Computed values

A Zn dopant on a Cu site in B1 Cu1 S2 (I-42d, #122) (1 in 10) was studied in r2SCAN meta-GGA, where its length of lattice vector a equals 5.002 angstrom, its lattice constant c equals 9.034 angstrom, its ⟨d⟩ from the doped site to its 4 NNs equals 2.309 angstrom and its relative change in mean atomic volume equals 0.495 %. The (110) facet of Cr1 Mo4 V4 (I4/mmm, #139) (19.2 Å film) was studied in r2SCAN meta-GGA, where its surface formation energy equals 2.76 J/m². Within r²SCAN+D3(BJ)-ATM+SOC, Ge2 P1 Sc6 Te3 (C2/m, #12) is found to have an E<sub>form</sub> of -1.36 eV atom⁻¹. A Hg dopant on a Ga site (next to 4 As) in As3 Ga2 In2 Sb1 (Pmm2, #25) (1 in 8) was studied in r²SCAN+SOC, where its substitution energy equals 1.03 eV. RbGaF3 (P-1) was studied in r2SCAN meta-GGA, where its cell volume per atom equals 18.8 Å³ per atom. Within HSE06 hybrid DFT, the (11-20) surface of ScAuGa (P63/mmc) (8.8 Å film) (remark: doubtful: it includes the strain energy of another functional's geometry) is found to have a surface formation energy of 1.55 J/m². The (010) facet of Au4 Pd3 (Immm, #71) (7.9 Å film) was studied in EAM (force field), where its surface formation energy equals 1.28 J/m². Within r2SCAN meta-GGA, the (11-20) facet of Hf2 N3 Nb1 Zr1 (R3m, #160) (7.9 Å film) is found to have a surface formation energy of 2.33 J/m². Within WC, the (001) facet of Ag1 Al1 Cu1 (P2<sub>1</sub>/m, #11) (8.2 Å film) is found to have a work function Φ of 3.91 eV. Within r²SCAN+SOC, Y2RuNiGa4 (Amm2) is found to have a near-Fermi-level density of states (DOS, window half-width ≈ 0.4 eV) of 0.567 states/eV per atom. The (0001) facet of D019 trinickel aluminide (8.1 Å film) was studied in r2SCAN meta-GGA, where its net magnetization equals 0.27 μ_B/atom. Within r2SCAN meta-GGA, Hf2 In1 Ru4 Sc1 (P2/m, #10) is found to have a cell volume per atom of 16.5 Å³ per atom.